DFT results

Calculations on Cd$_{6}$ZnS$_{7}$ in R3m with r2SCAN yield a hole mass (harmonic mean over directions) of 0.392 m_e.
With WC, we obtain for MgZnSe$_{2}$ in Cm a hole mass (harmonic mean over directions) of 0.351 m_e.
With MS0, we obtain for Al$_{3}$PAsSb in Imm2 a hole mass (harmonic mean over directions) of 0.291 m_e.
With r2SCAN, we obtain for Li$_{2}$Be$_{2}$PSb in P4mm a hole mass (harmonic mean over directions) of 0.281 m_e.
With r2SCAN+D3(BJ), we obtain for Ca$_{2}$SiSe$_{4}$ in Ama2 a hole mass (harmonic mean over directions) of 1.037 m_e.
Calculations on Ga$_{2}$Se$_{5}$ in C2/m with rVV10 yield a hole mass (harmonic mean over directions) of 0.768 m_e, a shear modulus (Hill average) of 14.18 GPa, a Young's modulus (Hill average) of 35.61 GPa and a Poisson's ratio (Hill average) of 0.255.
Calculations on Zn2Sn2S3Se in R3m with r2SCAN (remark: doubtful: it relaxed to a cell whose proportions differ from the given one's by over 8%) yield a hole mass (harmonic mean over directions) of 0.996 m_e, a shear modulus (Hill average) of 10.41 GPa, a Young's modulus (Hill average) of 26.74 GPa, an elastic constant C11 of 88.37 GPa and an elastic constant C12 of 42.46 GPa.
Calculations on Na2HfBr2I4 in C2/m with PBEsol yield a hole mass (harmonic mean over directions) of 1.784 m_e.